Simulation summary

Q: What does PBEsol give for a (11-20)-oriented surface of Al2GaSb3 in P3m1, #156 (film thickness 10.9 Å)?
A: The electron affinity is 4.31 eV.

Q: What does PBEsol give for a two-dimensional (2D) nanosheet of AlGaSeTe (remark: doubtful)?
A: The electron affinity is 3.79 eV.

Q: What does r2SCAN give for a (100)-oriented surface of Mg5Se2Te3 in C2/m, #12 (film thickness 18.3 Å)?
A: The electron affinity is 3.68 eV.

Task: estimate the PBE result for a (100)-oriented surface of gallium orthophosphate in I-4, #82 (film thickness 9.9 Å).
Answer: electron affinity 5.19 eV

Task: estimate the HSE06@PBE result for a (010)-oriented surface of GeO4Si in Cmmm, #65 (film thickness 15.3 Å).
Answer: electron affinity 5.01 eV

Q: What does PBE give for a two-dimensional (2D) nanosheet of Pt2S3Te?
A: The electron affinity is 4.38 eV.

Task: estimate the HSE06@PBE result for a two-dimensional (2D) nanosheet of Bi4GeSnTe8 in C2/m, #12 (2-layer slab).
Answer: electron affinity 4.15 eV

Task: estimate the PBEsol result for the (11-20) surface of YAlO3 in R-3c (7.9 Å film).
Answer: electron affinity 2.51 eV